{"compound": "an isolated pair of neutral Na and Xe atoms", "system": "lowest electronic state found, classical scattering by the repulsive part of the potential, by centre-of-mass energy", "method": "scalar-relativistic CCSD(T)", "remark": "not checked against measurements", "diffusion cross section at 100 eV [Å²]": 3.91, "diffusion cross section at 300 eV [Å²]": 2.27, "diffusion cross section at 1000 eV [Å²]": 1.13}
{"compound": "isolated neutral Zr–La atom pair", "system": "lowest electronic state found, classical scattering, repulsive part of the potential, vs. center-of-mass energy", "method": "scalar-relativistic ωB97M-V", "remark": "not checked against measurements", "diffusion cross section at 100 eV [Å²]": 5.54, "diffusion cross section at 300 eV [Å²]": 3.53, "diffusion cross section at 1000 eV [Å²]": 1.93, "diffusion cross section at 3000 eV [Å²]": 1.04}
{"compound": "isolated neutral Te–Re atom pair", "system": "lowest electronic state found, classical scattering, repulsive part of the potential, vs. center-of-mass energy", "method": "scalar-relativistic CCSD(T)", "remark": "not checked against measurements", "diffusion cross section at 100 eV [Å²]": 5.76}
{"compound": "isolated neutral Cl–Ru atom pair", "system": "lowest electronic state found, classical scattering, repulsive part of the potential, vs. center-of-mass energy", "method": "scalar-relativistic CCSD(T)", "remark": "not checked against measurements", "diffusion cross section at 100 eV [Å²]": 3.74, "diffusion cross section at 300 eV [Å²]": 2.36, "diffusion cross section at 1000 eV [Å²]": 1.24, "diffusion cross section at 3000 eV [Å²]": 0.602}
{"compound": "isolated neutral Zn–Hf atom pair", "system": "lowest electronic state found, classical scattering, repulsive part of the potential, vs. center-of-mass energy", "method": "scalar-relativistic LDA", "remark": "not checked against measurements", "diffusion cross section at 100 eV [Å²]": 4.29, "diffusion cross section at 300 eV [Å²]": 2.75, "diffusion cross section at 1000 eV [Å²]": 1.59, "diffusion cross section at 3000 eV [Å²]": 0.895}
{"compound": "isolated neutral Cd–Ir atom pair", "system": "lowest electronic state found, classical scattering, repulsive part of the potential, vs. center-of-mass energy", "method": "scalar-relativistic LDA", "remark": "not checked against measurements", "diffusion cross section at 100 eV [Å²]": 5.40, "diffusion cross section at 300 eV [Å²]": 3.55, "diffusion cross section at 1000 eV [Å²]": 2.07, "diffusion cross section at 3000 eV [Å²]": 1.18}
{"compound": "isolated neutral Mn–Sr atom pair", "system": "lowest electronic state found, classical scattering, repulsive part of the potential, vs. center-of-mass energy", "method": "scalar-relativistic r²SCAN", "remark": "not checked against measurements", "diffusion cross section at 100 eV [Å²]": 3.79, "diffusion cross section at 300 eV [Å²]": 2.39, "diffusion cross section at 1000 eV [Å²]": 1.32, "diffusion cross section at 3000 eV [Å²]": 0.663}
{"compound": "isolated neutral Ag–Tl atom pair", "system": "lowest electronic state found, classical scattering, repulsive part of the potential, vs. center-of-mass energy", "method": "scalar-relativistic ωB97M-V", "remark": "not checked against measurements", "diffusion cross section at 100 eV [Å²]": 5.83, "diffusion cross section at 300 eV [Å²]": 3.81, "diffusion cross section at 1000 eV [Å²]": 2.18, "diffusion cross section at 3000 eV [Å²]": 1.22}
{"compound": "isolated neutral Ne–Bi atom pair", "system": "lowest electronic state found, classical scattering, repulsive part of the potential, vs. center-of-mass energy", "method": "scalar-relativistic CCSD(T)", "remark": "not checked against measurements", "diffusion cross section at 100 eV [Å²]": 3.81, "diffusion cross section at 300 eV [Å²]": 2.32, "diffusion cross section at 1000 eV [Å²]": 1.18, "diffusion cross section at 3000 eV [Å²]": 0.579}
{"compound": "isolated neutral Mn–Se atom pair", "system": "lowest electronic state found, classical scattering, repulsive part of the potential, vs. center-of-mass energy", "method": "scalar-relativistic LDA", "remark": "not checked against measurements", "diffusion cross section at 100 eV [Å²]": 3.69, "diffusion cross section at 300 eV [Å²]": 2.32, "diffusion cross section at 1000 eV [Å²]": 1.22, "diffusion cross section at 3000 eV [Å²]": 0.608}
{"compound": "isolated neutral S–Pd atom pair", "system": "lowest electronic state found, classical scattering, repulsive part of the potential, vs. center-of-mass energy", "method": "scalar-relativistic PBE0", "remark": "not checked against measurements", "diffusion cross section at 100 eV [Å²]": 3.65, "diffusion cross section at 300 eV [Å²]": 2.33, "diffusion cross section at 1000 eV [Å²]": 1.23, "diffusion cross section at 3000 eV [Å²]": 0.596}
{"compound": "isolated neutral Rh–Sb atom pair", "system": "lowest electronic state found, classical scattering, repulsive part of the potential, vs. center-of-mass energy", "method": "scalar-relativistic MP2", "remark": "not checked against measurements; far from CCSD(T), as second order isn't enough", "diffusion cross section at 100 eV [Å²]": 5.29}